Simulation summary

At the B2GP-PLYP-D3(BJ)//ωB97X-D3(BJ) level, the gas-phase dissociative electron attachment e⁻ + 4-MeC6H4NH2 → C6H6N (SMILES Nc1cc[c]cc1) + CH3⁻ (parent molecule: 4-methylaniline) (remark: not checked against measurements) shows a thermochemical reaction threshold ΔE(0 K) of 4.46 eV.